binary-encounter-Bethe (BEB) theory on G0W0 levels//ωB97X-D3(BJ) run on gaseous As(NEtMe)2(OH), name: bis(ethylmethylamino)(hydroxy)arsine (remark: not checked against measurements) finished: electron-impact ionization rate coefficient (Maxwellian electrons, kT = 2 eV) = 8.5e-16 m³/s, electron-impact ionization rate coefficient (Maxwellian electrons, kT = 3 eV) = 6.2e-15 m³/s, electron-impact ionization rate coefficient (Maxwellian electrons, kT = 5 eV) = 3.8e-14 m³/s, electron-impact ionization rate coefficient (Maxwellian electrons, kT = 10 eV) = 2e-13 m³/s
binary-encounter-Bethe (BEB) theory on G0W0 levels//ωB97X-D3(BJ) run on gaseous Ru(EtCp)Me(CO)2, name: dicarbonyl(ethylcyclopentadienyl)(methyl)ruthenium (remark: not checked against measurements) finished: electron-impact ionization rate coefficient (Maxwellian electrons, kT = 2 eV) = 1.2e-15 m³/s, electron-impact ionization rate coefficient (Maxwellian electrons, kT = 3 eV) = 8.1e-15 m³/s, electron-impact ionization rate coefficient (Maxwellian electrons, kT = 5 eV) = 4.7e-14 m³/s, electron-impact ionization rate coefficient (Maxwellian electrons, kT = 10 eV) = 2.3e-13 m³/s
binary-encounter-Bethe (BEB) theory on Hartree-Fock orbitals with an ωB97M-V threshold run on gaseous PtMe3(NH2), name: amidotrimethylplatinum (remark: not checked against measurements) finished: electron-impact ionization rate coefficient (Maxwellian electrons, kT = 2 eV) = 5.3e-16 m³/s, electron-impact ionization rate coefficient (Maxwellian electrons, kT = 3 eV) = 3.8e-15 m³/s, electron-impact ionization rate coefficient (Maxwellian electrons, kT = 5 eV) = 2.4e-14 m³/s, electron-impact ionization rate coefficient (Maxwellian electrons, kT = 10 eV) = 1.2e-13 m³/s
binary-encounter-Bethe (BEB) theory on G0W0 levels//ωB97X-D3(BJ) run on gaseous Me2SO2, name: dimethyl sulfone (remark: not checked against measurements) finished: electron-impact ionization rate coefficient (Maxwellian electrons, kT = 2 eV) = 1.3e-16 m³/s, electron-impact ionization rate coefficient (Maxwellian electrons, kT = 3 eV) = 1.4e-15 m³/s, electron-impact ionization rate coefficient (Maxwellian electrons, kT = 5 eV) = 1.1e-14 m³/s, electron-impact ionization rate coefficient (Maxwellian electrons, kT = 10 eV) = 6.8e-14 m³/s